Compound	Symmetry	Theory	Result
tetragonal Mg4TeSe2S (201)	No. 115	r²SCAN+rVV10	surface energy 0.70 J/m²
monoclinic Ti3Zr2Pb5O15 (11-2)	No. 8	r2SCAN meta-GGA	surface energy 0.88 J/m²
γ-Zn8Cu5 (100)	-	r2SCAN meta-GGA	surface energy 1.49 J/m²
cubic Pd3LaS4	No. 223	r2SCAN meta-GGA	theoretical band gap 0.00 eV